{"formula": "amorphous InGaZnO4 quenched at 270 K/ps", "case": "O atom (bonded to 1 In and 2 Ga; 3.31 Å from the defect) at interstitial H (charge -1; as a hydroxyl; nearest metals Ga at 2.3 Å, Ga at 2.6 Å, In at 2.9 Å, Ga at 2.9 Å and Zn at 3.0 Å)", "xc": "LAK on r2SCAN geometries", "remark": "such values missed their lab check; a learned potential made the glass; metals trap two of the electrons, and in HSE06 such forms are almost never as stable as charge +1; includes a lasting rearrangement of the glass", "¹⁷O QCC (C_Q) [MHz]": 5.45}